Computed values

| compound | theory | remark | d(ad–Si), shortest, most stable site [Å] | adatom height at the lowest-energy site, relative to the outermost atom of the clean surface [Å] | Bader charge at the most stable site [e] | abs(μ_spin) on the adatom (Hirshfeld, lowest site) [μ_B] |
|---|---|---|---|---|---|---|
| single Ir adatom on bare C54-TiSi2(001) | r2SCAN+rVV10 | a lower site may have been missed; the adatom is metastable, as it's lower once it enters or rearranges the surface; the thin slab distorts; the surface is metastable, as it has a lower form | 2.29 | 1.41 | -1.71 | 0.00 |
| individual Ge adatom on the (2×1) reconstruction of Si(100) with all dimer atoms singly H-terminated | r2SCAN+rVV10 | - | 2.40 | 0.16 | 0.07 | 0.00 |